Simulation summary

1. InGaZnO4 (amorphous), O atom (bonded to 2 In, 1 Ga and 1 Zn; 3.73 Å from the defect) at interstitial H (charge -1; as H on metal; nearest metals Zn at 1.6 Å, Zn at 1.8 Å, In at 2.7 Å, In at 2.7 Å and Zn at 3.2 Å): HSE06 on r2SCAN geometries (remark: such values missed their lab check; a learned potential made the glass; usually not the lowest form at this charge; includes a lasting rearrangement of the glass) ¹⁷O quadrupolar coupling constant C_Q 3.03 MHz
2. bixbyite In2O3 [Ia-3], Al interstitial: HSE06 + a hydrogenic model with r2SCAN's band mass (remark: a lower state may be missing; the host's gap may be too narrow; this method missed its lab check) charge-state transition level (+2/+3) referenced to the VBM 2.38 eV, charge-state transition level (+2/+3) under the CBM 0.23 eV, charge-state transition level (+1/+2) referenced to the VBM 2.51 eV, charge-state transition level (+1/+2) under the CBM 0.10 eV, charge-state transition level (0/+1) referenced to the VBM 2.58 eV, charge-state transition level (0/+1) under the CBM 0.03 eV
3. benzaldehyde adsorbed on Si(100)-(2×1), with one OH and one H on each dimer, and every OH on the same side of the row, coverage 0.85 per nm², reacted: its O on 1 Si, 1 of its C on 1 Si, inserted into a surface bond, and in the surface 1 Si-Si bond opened: r2SCAN+rVV10 (remark: not checked against measurements; other products may be lower) adsorption energy of the reacted state relative to the gas-phase molecule (negative if exothermic) -1.78 eV
4. vacuum-separated ZrO2 (011) slab containing 6 cation layers and constructed from the monoclinic structure (space group P21/c), adsorbate-free: r2SCAN+rVV10 (remark: not checked against measurements) average Bader charge per cation in cation layer 1 from each surface, both sides averaged 2.60 e, average Bader charge per cation in cation layer 2 from each surface, both sides averaged 2.66 e, average Bader charge per cation in cation layer 3 from each surface, both sides averaged 2.67 e
5. the gas-phase reaction GeCl3(OCH2CF3) → GeCl3 + OCH2CF3: PBE0-D3(BJ) d_reactant(Ge-O), leaving ligand 1.751 Å, total Mayer-Wiberg bond order to the leaving ligand 0.77, relaxed force constant of the bond that breaks 393 N/m, q_Bader(LG), reactant (LG = leaving group) -0.61 e, vertical electronic dissociation energy (unrelaxed fragments) 354 kJ mol⁻¹
6. gaseous Pb(OH): ωB97M-V//PBE0-D3(BJ) ground-spin-state multiplicity 2
7. reaction Ru(acac)3* + O* → Ru(acac)2* + CH3C(O)2CHC(CH3)O* on Ru(10-11), acac: acetylacetonate: r2SCAN+rVV10//rev-vdW-DF2 (remark: the same calculation in rev-vdW-DF2 missed its lab check; close to its periodic image, so may depend on the cell's size; the barrier may be far too high, as the path may not begin at the reactant's lowest pose; only an estimate, as no saddle converged) E_act vs. separately adsorbed reactants 2.58 eV
8. monoclinic HfO2 [P21/c], Si on Hf's site next to a vacancy of Hf, charge -3, spin 1/2, about C1 symmetry, nucleus: Hf with 7 O at 2.02 to 2.26 Å, 3.65 Å from the atom with the most spin: HSE06 ∫(ρ↑ − ρ↓) dV over the atom's Voronoi cell 0.000 electrons
9. low quartz (SiO2), pair made of C substituting for O and Ge substituting for Si, charge 0, spin 1, about C1 symmetry, nucleus: C with 1 Si at 1.79 Å and 1 Ge at 1.85 Å, part of the defect and with the most spin: r2SCAN on HSE06 geometries (remark: in a test radical the isotropic part was over 25% off the all-electron value) ¹³C Fermi contact term a 202 MHz, dipolar ¹³C hyperfine coupling constant T (A∥ = a_iso + 2T) -37.4 MHz
10. alpha-Al2O3 [R-3c], C on O's site next to interstitial H, charge 0, spin 1/2, about C1 symmetry, nucleus: O with 4 Al at 1.86 to 1.99 Å, 2.81 Å from the atom with the most spin: PBEsol on HSE06 geometries ¹⁷O isotropic hyperfine coupling constant -14.1 MHz, electron–nuclear dipolar coupling constant T for ¹⁷O (A∥ = A_iso + 2T) -6.49 MHz, CQ(¹⁷O) 2.16 MHz, ∫(ρ↑ − ρ↓) dV over the atom's Voronoi cell 0.040 electrons
11. the gas-phase reaction AlH2(nPr) → AlH3 + propene: transition-state theory on ωB97M(2)//PBE0-D3(BJ) (remark: not checked against measurements; the saddle lies below the separated products) log10 of the high-pressure-limit rate constant in s⁻¹ at 200 °C -0.1, log10 of the high-pressure-limit rate constant in s⁻¹ at 300 °C 2.2, log10 of the high-pressure-limit rate constant in s⁻¹ at 400 °C 3.8
12. bare Mo(110), surface Mo atom (bonded to 10 Mo, and to Ru of the adsorbate; level with the adsorbate-free surface's top heavy atom; one of 2 alike) beside intact adsorbed Ru(EtCp)2, coverage 0.89 per nm²: RPBE ΔSCF on r2SCAN+rVV10 geometries (remark: its lab check passed, but had no case like this; partly dissociated, with a bond stretched by over 18%) binding energy Eb of the molybdenum 3d5/2 level with respect to the Fermi energy after calibration to one experimental line 227.64 eV, ΔBE(Mo 3d5/2) vs. the substrate peak -0.25 eV
13. Al(CH3)2Cl adsorbed on Ni(111): rev-vdW-DF2 (remark: this method missed its lab check on binding energies; a bond is so stretched that an adsorbate may be little more than its pieces; a pose with a barely broken bond is lower; some starts fell apart, so it may be short-lived) Gibbs adsorption energy within the harmonic approximation at 200 °C and 10 Pa -0.22 eV, Gibbs adsorption energy within the harmonic approximation at 300 °C and 10 Pa 0.04 eV, Gibbs adsorption energy within the harmonic approximation at 400 °C and 10 Pa 0.30 eV
14. the gas-phase reaction BF3(py) → BF3 + pyridine, py: pyridine: a collision-limit estimate on r2SCAN-D4//PBE0-D3(BJ) (remark: not checked against measurements) upper-limit estimate of log10(k∞ / s⁻¹) at T = 200 °C 6.2, upper-limit estimate of log10(k∞ / s⁻¹) at T = 300 °C 8.2, upper-limit estimate of log10(k∞ / s⁻¹) at T = 400 °C 9.5
15. H-covered 4H-SiC(0001), reaction SiH2(g) + H* → SiH3* (insertion in a surface bond) at a surface Si atom, 0.98 nm² cell: r2SCAN+rVV10 (remark: a structure isn't fully relaxed) zero-point energy correction to the reaction energy from the separated reactants to the product 0.09 eV
16. reaction Ru(EtCp)2* → Ru(EtCp)* + (EtCp)* on Ru/Si-terminated CsCl-type RuSi(110): rev-vdW-DF2 (remark: the saddle is mainly another motion than the bond's breaking) d(Ru–C) at the transition state for the bond being cleaved 2.28 Å, abs(ν_imag) at the TS, rigid slab 133 cm^-1, net adsorbate charge at the transition state from Bader analysis 0.12 e, ΔZPE‡ (forward) -0.13 eV
17. α-Si3N4, P substituting for N, at the 6c position, 3 × Si at ⟨d⟩ = 1.73 Å, Δμ = 0 for every species exchanged, relative to its elemental phase: rev-vdW-DF2 with HSE06 band edges (remark: not converged with the cell's size; not checked against measurements) defect formation energy with EF halfway between the VBM and CBM 4.79 eV, favored charge state for the Fermi level at the gap center 0.00 e